Relaxed structures from a DFT study of Co substituting for Al at the (112)[1-10] symmetric tilt grain boundary in θ-CuAl2

They can include metastable forms and reference structures, such as a clean host or a free molecule. Learned potentials proposed many of the starting structures, and made any amorphous part.

A slab (91 Al, 1 Co and 46 Cu atoms, net moment 1.2 μB), relaxed in r2SCAN with the first 26 atoms held:
138
Lattice="8.4873 4.8752 0 0 9.7504 0 0 0 36.73" pbc="T T F"
Al 4.653 9.861 16.33
Cu 5.326 12.283 16.344
Cu 1.134 2.365 16.442
Cu 1.128 7.278 16.404
Cu 5.34 7.372 16.353
Al 7.498 8.501 16.944
Al 7.402 13.268 17.236
Al 3.289 3.054 17.622
Al 3.202 7.982 17.62
Al 0.022 5.878 18.091
Al 8.321 5.877 18.073
Cu 2.542 5.522 18.235
Cu 2.274 10.495 18.33
Al 5.314 6.227 18.544
Cu 5.461 8.673 18.502
Al 5.428 11.358 18.605
Al 1.071 3.484 19.176
Al 1.094 8.432 19.334
Cu 7.394 7.242 19.864
Cu 7.496 12.094 19.878
Cu 3.29 2.313 19.969
Cu 3.291 7.186 19.957
Al 6.75 4.679 20.083
Al 3.899 9.619 20.14
Al 6.899 9.654 20.135
Al 3.986 4.658 20.159
Al 3.182 8.297 6.601
Co 7.503 13.612 6.725
Al 3.164 3.494 7.011
Cu 3.207 6.015 7.245
Al 7.545 6.238 7.295
Al 5.349 4.927 7.378
Al 7.335 11.196 7.431
Al 1.095 4.956 7.657
Cu 1.085 7.421 7.735
Al 1.376 9.851 7.711
Cu 5.252 7.415 7.785
Cu 1.111 2.52 7.906
Cu 5.275 12.323 7.882
Al 4.601 9.981 7.97
Al 7.355 8.639 8.503
Al 7.434 13.559 8.958
Al 3.194 2.39 9.448
Al 3.178 7.398 9.358
Al 0.311 1.331 10.021
Cu 1.061 3.782 9.977
Cu 5.242 3.782 10.04
Al 0.325 6.235 10.017
Al 6.031 6.205 9.961
Cu 1.112 8.625 10.027
Cu 5.324 8.622 9.999
Al 6.08 11.114 10.058
Al 3.173 5.053 10.671
Al 3.208 9.85 10.703
Al 7.431 8.562 11.385
Al 7.432 13.441 11.571
Al 1.81 2.51 12.082
Cu 1.065 4.938 12.085
Cu 5.308 4.969 12.125
Al 1.854 7.382 12.095
Al 4.562 7.399 12.091
Cu 1.075 9.825 12.111
Cu 5.322 9.831 12.127
Al 4.537 12.275 12.128
Al 7.438 6.237 12.739
Al 7.436 11.062 12.752
Al 3.188 4.884 13.515
Al 3.198 9.73 13.517
Al 0.253 3.643 14.146
Cu 1.07 1.271 14.183
Al 6.092 3.705 14.216
Cu 1.058 6.136 14.17
Cu 5.317 6.174 14.212
Al 0.274 8.524 14.175
Al 6.082 8.585 14.22
Cu 5.313 11.031 14.228
Al 3.19 2.529 14.849
Al 3.189 7.404 14.859
Al 7.442 5.953 15.533
Al 7.45 10.952 15.558
Al 1.777 4.773 16.07
Al 1.818 9.681 16.086
Al 4.597 4.948 16.246
Al 1.136 1.101 20.707
Al 1.183 5.895 20.691
Al 5.377 7.285 21.387
Al 5.402 12.141 21.383
Al 2.468 3.546 22.134
Cu 3.275 6.016 22.126
Cu 7.504 6.035 22.064
Al 2.478 8.416 22.127
Al 8.303 8.426 22.084
Cu 3.268 10.91 22.149
Cu 7.546 10.941 22.088
Al 8.304 13.335 22.083
Al 5.395 9.61 22.724
Al 5.4 4.737 22.785
Al 1.131 1.228 23.54
Al 1.162 6.112 23.541
Cu 7.531 9.72 24.129
Al 4.033 2.4 24.232
Cu 3.282 4.821 24.207
Cu 7.52 4.826 24.178
Al 4.008 7.268 24.225
Al 6.728 7.265 24.151
Cu 3.232 9.694 24.196
Al 6.767 12.15 24.194
Al 1.174 3.59 24.871
Al 1.128 8.441 24.903
Al 5.358 9.777 25.46
Al 5.403 4.906 25.623
Cu 7.535 8.472 26.168
Al 8.36 10.982 26.238
Cu 3.276 3.644 26.336
Al 2.566 6.084 26.321
Al 8.241 6.105 26.258
Cu 3.234 8.511 26.308
Al 2.484 10.989 26.271
Cu 7.494 13.383 26.316
Al 5.374 7.287 26.912
Al 5.353 12.129 26.925
Al 1.054 3.712 27.706
Al 1.131 8.439 27.768
Al 6.481 9.813 27.82
Cu 3.318 2.374 28.512
Al 7.341 4.827 28.545
Cu 3.308 7.254 28.529
Cu 7.423 7.405 28.526
Al 3.54 9.692 28.504
Cu 7.386 12.064 28.491
Al 3.332 4.803 28.638
Al 1.132 1.254 28.742
Al 1.057 6.093 29.018
Cu 5.361 3.699 29.319
Al 5.363 6.215 29.544
Cu 5.404 8.6 29.628
Al 5.356 11.112 29.87
Al 7.63 9.574 30.195

A slab (92 Al and 46 Cu atoms), relaxed in r2SCAN with the first 26 atoms held:
138
Lattice="8.4873 4.8752 0 0 9.7504 0 0 0 36.73" pbc="T T F"
Al 4.653 9.861 16.33
Cu 5.326 12.283 16.344
Cu 1.134 2.365 16.442
Cu 1.128 7.278 16.404
Cu 5.34 7.372 16.353
Al 7.498 8.501 16.944
Al 7.402 13.268 17.236
Al 3.289 3.054 17.622
Al 3.202 7.982 17.62
Al 0.022 5.878 18.091
Al 8.321 5.877 18.073
Cu 2.542 5.522 18.235
Cu 2.274 10.495 18.33
Al 5.314 6.227 18.544
Cu 5.461 8.673 18.502
Al 5.428 11.358 18.605
Al 1.071 3.484 19.176
Al 1.094 8.432 19.334
Cu 7.394 7.242 19.864
Cu 7.496 12.094 19.878
Cu 3.29 2.313 19.969
Cu 3.291 7.186 19.957
Al 6.75 4.679 20.083
Al 3.899 9.619 20.14
Al 6.899 9.654 20.135
Al 3.986 4.658 20.159
Al 7.536 13.495 6.198
Al 3.233 8.309 6.502
Al 3.168 3.489 6.961
Cu 3.192 6.043 7.155
Al 7.596 6.178 7.387
Al 7.322 11.109 7.452
Al 5.276 4.95 7.604
Al 1.125 4.981 7.667
Cu 1.064 7.51 7.67
Cu 5.286 7.405 7.776
Cu 1.123 2.527 7.903
Al 4.661 9.946 7.939
Cu 5.282 12.311 7.864
Al 1.777 9.939 7.962
Al 7.388 8.611 8.528
Al 7.468 13.531 8.847
Al 3.185 7.405 9.296
Al 3.206 2.398 9.442
Al 0.31 1.33 10.043
Cu 1.079 3.793 9.974
Cu 5.266 3.784 10.031
Al 0.335 6.24 10.009
Al 6.063 6.205 10
Cu 1.109 8.608 10.039
Cu 5.343 8.617 9.995
Al 6.079 11.113 10.055
Al 3.19 5.077 10.657
Al 3.209 9.834 10.694
Al 7.442 8.571 11.406
Al 7.435 13.451 11.51
Al 1.824 2.514 12.081
Cu 1.074 4.942 12.085
Cu 5.31 4.964 12.132
Al 1.859 7.387 12.101
Al 4.561 7.397 12.089
Cu 1.076 9.827 12.117
Cu 5.323 9.829 12.124
Al 4.548 12.278 12.122
Al 7.44 6.232 12.738
Al 7.438 11.078 12.74
Al 3.192 4.883 13.515
Al 3.198 9.727 13.517
Al 0.256 3.645 14.142
Cu 1.073 1.273 14.185
Al 6.094 3.705 14.217
Cu 1.057 6.14 14.169
Cu 5.32 6.172 14.215
Al 0.275 8.526 14.177
Al 6.084 8.584 14.217
Cu 5.316 11.032 14.222
Al 3.194 2.528 14.851
Al 3.19 7.4 14.86
Al 7.445 5.96 15.534
Al 7.45 10.952 15.557
Al 1.784 4.775 16.065
Al 1.817 9.68 16.087
Al 4.601 4.946 16.249
Al 1.135 1.1 20.706
Al 1.183 5.897 20.691
Al 5.377 7.285 21.389
Al 5.402 12.141 21.384
Al 2.469 3.547 22.134
Cu 3.275 6.016 22.125
Cu 7.505 6.035 22.064
Al 2.478 8.415 22.126
Al 8.303 8.426 22.082
Cu 3.267 10.91 22.147
Cu 7.547 10.941 22.086
Al 8.304 13.335 22.083
Al 5.395 9.611 22.723
Al 5.4 4.736 22.784
Al 1.131 1.228 23.54
Al 1.163 6.111 23.541
Al 6.728 7.264 24.149
Cu 7.532 9.719 24.126
Al 4.033 2.4 24.231
Cu 3.283 4.82 24.206
Cu 7.52 4.826 24.177
Al 4.007 7.268 24.223
Cu 3.232 9.694 24.194
Al 6.767 12.15 24.192
Al 1.175 3.59 24.87
Al 1.128 8.441 24.901
Al 5.357 9.775 25.458
Al 5.404 4.904 25.623
Cu 7.535 8.47 26.165
Al 8.36 10.981 26.236
Cu 3.276 3.643 26.335
Al 2.566 6.082 26.319
Al 8.241 6.103 26.257
Cu 3.233 8.51 26.306
Al 2.484 10.988 26.269
Cu 7.495 13.381 26.314
Al 5.373 7.287 26.908
Al 5.354 12.127 26.922
Al 1.054 3.71 27.704
Al 1.131 8.438 27.767
Al 6.482 9.811 27.816
Cu 3.318 2.372 28.51
Al 7.342 4.824 28.542
Cu 3.308 7.252 28.526
Cu 7.423 7.403 28.523
Al 3.539 9.69 28.503
Cu 7.386 12.062 28.488
Al 3.332 4.801 28.636
Al 1.132 1.252 28.74
Al 1.057 6.091 29.017
Cu 5.361 3.697 29.316
Al 5.363 6.213 29.54
Cu 5.404 8.598 29.624
Al 5.356 11.11 29.866
Al 7.631 9.57 30.192
